amorphous phase of InGaZnO4 (270 K/ps quench), O atom (bonded to 1 In, 1 Ga and 2 Zn at 1.88 to 2.29 Å), defect-free, melt-quenched sample 2 by r2SCAN with semicore states (remark: such values missed their lab check; a learned potential made the glass) → quadrupole coupling C_Q of ¹⁷O 3.88 MHz